Computed values

According to r²SCAN, interstitial Cu at the Σ19 (331)[1-10] symmetric tilt grain boundary in diamond-cubic Si (most stable site, charge +1, one solute atom per 0.97 nm²) (remark: no finite-size charge correction) has a smallest Cu-Si spacing around the Cu solute of 2.46 Å, a q_Bader of the Cu solute of 0.20 e and a volume of the Voronoi polyhedron around the Cu solute of 19.9 Å3.